Calculated properties

According to PBEsol, Be1 Sn2 Te4 Zn1 in C2/m, No. 12 (remark: without LO-TO splitting) has a top optical phonon of 217 cm-1.
According to r2SCAN+D3(BJ), Ba3CdO4 in Cmmm (on the lattice of Ba3SrO4) (remark: without LO-TO splitting) has a top optical phonon of 418 cm-1.
According to r²SCAN, Al2 Ga1 In1 Sb4 in Amm2, No. 38 (remark: without LO-TO splitting) has a top optical phonon of 322 cm-1.
According to PBEsol, F6 Sr1 Zn2 in C2/m, No. 12 (under biaxial strain of +2.4% in the (001) plane) (remark: without LO-TO splitting) has a top optical phonon of 461 cm-1.
At the CHGNet 0.3.0 (machine-learned potential) level, CrB-type ScSi in Cmcm (remark: without LO-TO splitting) shows a top optical phonon of 324 cm-1.
At the MACE-MPA-0 (machine-learned potential) level, Cd4 S1 Se3 in R3m, No. 160 (remark: without LO-TO splitting) shows a top optical phonon of 252 cm-1.
According to PBEsol, Sr5CaAg4Zn2 in C2/m (remark: without LO-TO splitting) has a top optical phonon of 160 cm-1.
According to HSE06, Br1 Cl3 Cs1 Li2 Rb1 in Cm, No. 8 (remark: without LO-TO splitting) has a top optical phonon of 351 cm-1.
According to PBEsol, FeCo4Ge3 in P4/mmm (remark: without LO-TO splitting) has a top optical phonon of 249 cm-1.
At the PBEsol level, Hg2 S3 Se3 Zn4 in P3m1, No. 156 (-2% uniaxial strain parallel to [0001]) (remark: without LO-TO splitting) shows a top optical phonon of 334 cm-1.
According to HSE06, Cd2 Hg1 Mg1 Te4 in P$\bar{4}$2m, No. 111 (under 3 GPa) (remark: without LO-TO splitting) has a top optical phonon of 274 cm-1.
According to PBEsol, Cd1 Pb4 S1 Te4 in R$\bar{3}$m, No. 166 (under biaxial strain of +1.6% in the (0001) plane) (remark: without LO-TO splitting) has a top optical phonon of 180 cm-1.